DFT results

Crystal  Symmetry  Case  Functional  Remark  Result
Co2Al5  C2/m  (100) surface, 11.1 Å film  LDA  -  work function 4.39 eV
Ta2W2CN3  Imm2  (100) surface, 4.4 Å film  r²SCAN  -  mean distance to the nearest neighbour 2.073 Å; distance between the film's outermost nuclei 2.807 Å; shortest distance between two atoms 2.018 Å
tetragonal CoNiCu(100)  I4mm  3.7 Å thick  GGA-PBEsol  -  work function 4.53 eV
tetragonal ZrTiSnSiO₈  I4̄m2  -  GGA-PBE  doubtful  mean electron mass 2.79 m_e
orthorhombic PbSe  Cmcm  freestanding sheet, 4 layers thick  GLLB-SC  doubtful  hole mass (harmonic mean over directions) 0.178 m_e
orthorhombic AlSb  Cmc2₁  neutral Sb vacancy (VSb), +1.2% biaxial strain in the (112̄0) plane, 32-atom supercell  GGA-PBE  -  mean outward shift of the defect site's first shell of neighbours -0.119 Å; largest shift of a host atom 0.760 Å
trigonal InGaAsSb(112̄0)  P3m1  8.6 Å thick  PBE+D3  -  electron affinity 3.84 eV
orthorhombic Cd₂SnO₄(010)  Pbam  15.2 Å thick  optB88-vdW  -  theoretical band gap 0.49 eV
orthorhombic Ca₂GaSn(010)  Amm2  6.8 Å thick  GGA-PBEsol  -  density of states within about 0.2 eV of the Fermi level 0.711 states/eV per atom
Si2N2O  Cmc21  (110) surface, 18.9 Å film  HSE06@PBE  -  theoretical band gap 5.21 eV
orthorhombic Co₂Cu₂Al(110)  Imm2  4.1 Å thick  r²SCAN  doubtful: it includes the strain energy of another functional's geometry  surface energy 1.64 J/m2
α′-Ag₃In  -  -  r2SCAN+SOC  doubtful: it includes the strain energy of another functional's geometry  energy of formation -0.03 eV/atom